Compound	Symmetry	Case	Method	Remark	Isotropic ²⁹Si hyperfine coupling a [MHz]	Axial ²⁹Si hyperfine coupling b (A∥ = a + 2b) [MHz]
diamond cubic elemental silicon	Fd3̄m, #227	Si vacancy neighboring an O interstitial defect, charge -1, spin 1/2, about C2v symmetry, nucleus: Si with 3 Si at 2.33 to 2.38 Å, with the most spin, mean of 2 alike	PBEsol on HSE06 geometries	the isotropic part lacks core polarization	-293	-18.6